Computed values

Q: What does PBEsol+SOC give for Ni8Ti [#139]?
A: The net magnetization is 0.21 μB/atom.

Q: What does DFT-PBEsol give for neutral Si on the C site (site 1 of 2) in Si8C7Ge [#216] (64-atom supercell)?
A: The calculated energy gap between occupied and unoccupied states is 0.000 eV.

Task: estimate the DFT-PBEsol result for SnCu2Sr(11-20) [#166] (6.7 Å thick layer).
Answer: γ_surf 0.96 J/m²

Q: What does DFT-PBEsol give for a thin (101)-oriented layer of Al2Rh3W (~11 Å slab cut parallel to {301} of the tetragonal parent structure, with Co occupying the outermost Al sites)?
A: The workfunction is 4.42 eV.

Task: estimate the DFT-PBEsol result for Mg substituting for Sn (next to 4 Si) in Si2GeSn [P1] (1 in 8).
Answer: substitutional energy 0.33 eV

Q: What does DFT-HSE06 give for a Sb-on-Ti substitution in NiAs-type titanium monoselenide [#194] (substitution level 1/18)?
A: The density of states within about 0.4 eV of the Fermi energy is 0.442 states/eV per atom.

Task: estimate the optB88-vdW result for neutral Zn on the Mg site in HfZnMgO4 [#74] (28-site supercell, all Δμ = 0 relative to the elemental phases) (remark: doubtful: it includes the strain energy of another functional's geometry).
Answer: ΔEf 3.01 eV

Q: What does DFT (LDA) give for InSbS2 [Cm]?
A: The calculated energy band gap is 0.15 eV.

Q: What does DFT (LDA) give for Ni2RhSc3(110) [#123] (8.9 Å thick layer)?
A: The density of states within about 0.2 eV of the Fermi energy is 0.603 states/eV per atom.

Task: estimate the DFT-r2SCAN result for LiFePb2O6 [R3] (remark: doubtful: the run may have ended in a false, metastable or unconverged electronic or spin state).
Answer: net magnetization 0.12 μB/atom

Q: What does DFT-HSE06 give for a thin (010)-oriented layer of Pt2B (approximately 8 Å thick, with Pd on the outermost Pt sites) (remark: doubtful)?
A: The workfunction is 4.50 eV.

Q: What does DFT (LDA) give for a sheet of Sn3S5Se [P31m] (2 layers)?
A: The me* is 0.35 m0.